Computed values

At the RPA@r2SCAN level, Au2InSn in R-3m (remark: doubtful: it includes the strain energy of another functional's geometry) shows a total-energy difference E − E_Pmmn of 79.66 meV/atom.